Within r2SCAN+rVV10, the Co_S^{×} defect (3-fold site) in InCo4S8 in #216 (26 atoms per supercell) is found to have a density of states within about 0.4 eV of the Fermi level of 0.554 states/eV per atom, a spin polarisation near the Fermi level of -7.15 %, a net spin moment of the cell of 2.247 μB and a largest spin moment on one atom of 2.060 μB.
The Mo_Ru defect in B2 RuV (1/16 substitution) was studied in SOGGA, where its density of states within about 0.4 eV of the Fermi level equals 1.339 states/eV per atom.
The Hf_Ti defect in VTi in #129 (1/16 substitution) was studied in TM, where its density of states within about 0.4 eV of the Fermi level equals 1.548 states/eV per atom.
GaCu2PdSc4 in #166 was studied in r²SCAN, where its density of states within about 0.4 eV of the Fermi level equals 0.651 states/eV per atom.
TiSn3S4Te4 in C2 was studied in mBEEF, where its density of states within about 0.4 eV of the Fermi level equals 0.344 states/eV per atom.
Within r²SCAN, a neutral Mo vacancy (site 2 of 3) in NbMo3SSe7 in P3m1 (36-atom cell) is found to have a density of states within about 0.4 eV of the Fermi level of 0.390 states/eV per atom.
The Zn_Fe defect in SnFeNb6 in #200 (1/4 substitution) was studied in PBEsol, where its density of states within about 0.4 eV of the Fermi level equals 1.018 states/eV per atom, its spin polarisation near the Fermi level equals 10.28 %, its net spin moment of the cell equals 1.491 μB and its largest spin moment on one atom equals 0.971 μB.
TaMoN in Cm was studied in HISS, where its density of states within about 0.4 eV of the Fermi level equals 0.446 states/eV per atom.
GaTa8 in #71 was studied in BEEF-vdW, where its density of states within about 0.4 eV of the Fermi level equals 0.922 states/eV per atom.
Rh2Si in #62 was studied in r2SCAN+rVV10, where its density of states within about 0.4 eV of the Fermi level equals 0.638 states/eV per atom.
Within r2SCAN+SOC, a vanadium atom occupying a tungsten lattice site (next to 4 Ti and 10 W) in W7Ti2 in #164 (1/28 substitution) is found to have a density of states within about 0.4 eV of the Fermi level of 0.727 states/eV per atom.
The Bi_Sb defect (next to 1 Al and 3 In) in AlIn3PSb3 in #160 (Bi doping level: 8.33%) was studied in HSE06, where its density of states within about 0.4 eV of the Fermi level equals 0.044 states/eV per atom.
Within HSE06, the Cu_Au defect in InAu2Lu2 in #127 (1/12 substitution) is found to have a density of states within about 0.4 eV of the Fermi level of 0.475 states/eV per atom.
The V_Pt^{×} defect in Pt2RuSc3 in #123 (24 atoms per supercell) was studied in MS-B86bl, where its density of states within about 0.4 eV of the Fermi level equals 0.489 states/eV per atom.
Within r2SCAN+D3(BJ), YAlSn2 in P4/mmm is found to have a density of states within about 0.4 eV of the Fermi level of 0.430 states/eV per atom.
D03 Ta3W was studied in PBEsol, where its density of states within about 0.4 eV of the Fermi level equals 1.042 states/eV per atom.